Calculated properties

Nb3MoN4 [P-6m2, #187] by r2SCAN → density of states within about 0.2 eV of the Fermi level 0.267 states/eV per atom
Fe6SiC2F6 [P-31m, #162] by rev-vdW-DF2 → magnetic moment 0.80 μB/atom
C4HClN2S2 [P21/c, #14] by rVV10 → lowest optical phonon at the zone centre (negative if imaginary) 28.95 cm⁻¹
LaSnSbO6 [P-31c] by LAK (remark: doubtful: it includes the strain energy of another functional's geometry) → formation energy -2.50 eV/atom
Ag5Cu3 [I4mm, #107] by PET-MAD-S 1.6 (machine-learned potential) → formation energy 0.08 eV/atom
MnPtCoSn [F-43m] by r2SCAN → density of states within about 0.2 eV of the Fermi level 0.168 states/eV per atom, mean Fermi velocity 9.980 10⁵ m/s, spin polarisation near the Fermi level 75.90 %, largest spin moment on one atom 3.978 μB
ordered Sn1.5Si1.5N4 [R3, #146] by r2SCAN → density 5.385 g/cm³, mean distance to the nearest neighbour 1.802 Å, lattice constant a 9.776 Å, lattice constant c 6.175 Å, mean distance from the Sn site to its 4 nearest neighbours 2.008 Å
C40 VSi2 [P6222], +1% uniaxial strain along [0001] by PET-OMat-S (machine-learned potential) → energy relative to the unstrained cell 1.471 meV/atom, uniaxial stress, positive in tension 3.611 GPa
LaCoAs [I41md, #109] by HSE06 (remark: doubtful: a missing or small moment may come from starting with too little spin, or none) → bulk modulus 106 GPa
Hg6S2SeTe3 [P3m1, #156] by r2SCAN (remark: doubtful) → formation energy -0.17 eV/atom
Fe3Ga [Immm, #71] by AM05 → magnetic moment 1.68 μB/atom
Bi2GeO5 [Cmc21], -3.6% uniaxial strain along [010], other dimensions held by r2SCAN (remark: doubtful) → hole mass (harmonic mean over directions) 1.497 m_e
B2 NiMn by PBEsol → orbital moment of the most magnetic element 0.010 μB
ZnNbVO6 [Cm, #8], +2% uniaxial strain along [100], other dimensions held by M08-HX → calculated band gap 7.43 eV
CuZn5 [Cmmm] by r2SCAN → density 7.970 g/cm³, mean distance to the nearest neighbour 2.661 Å, lattice constant a 3.764 Å, lattice constant b 11.49 Å, lattice constant c 3.763 Å, mean distance from the Cu site to its 12 nearest neighbours 2.663 Å
LaPtPb2Si [I4mm] by PET-OMat-S (machine-learned potential) → elastic constant C44 19.13 GPa, Poisson's ratio (Hill average) 0.381, longitudinal speed of sound in a polycrystal 3.046 km/s, transverse speed of sound in a polycrystal 1.337 km/s, elastic Debye temperature 153.3 K
CoRh4 [I4/m, #87], on the lattice of IrRh4 by r2SCAN → calculated band gap 0.00 eV
PtAgF6 [R-3, #148], started as P-1 by r2SCAN → density of states within about 0.4 eV of the Fermi level 0.699 states/eV per atom, energy relative to the R-3 structure -0.02 meV/atom
Cd4HfSiO8 [P2/m] by HSE06 → density 7.741 g/cm³, mean distance to the nearest neighbour 2.034 Å, lattice constant a 5.514 Å, lattice constant b 3.087 Å, lattice constant c 9.900 Å, β of the conventional cell 93.37 °
Nb2CoAl4 [Cm, #8], spins alternating (010) planes by r2SCAN → magnetic moment 0.00 μB/atom
NaMg2AlSe4 [I-42m, #121] by vdW-DF → volume 28.2 Å³/atom
lead hafnate (PbHfO3) [Ima2, #46], +1.5% shear strain between [001] and [010] by r2SCAN → electron effective mass 0.42 m_e
Rb2Sc2Bi2S [I4/mmm, #139] by r2SCAN+rVV10 → formation energy -1.18 eV/atom
LuAsO3 [R3m, #160] by HSE06 (remark: doubtful: two programs disagree under PBEsol) → electron effective mass 0.83 m_e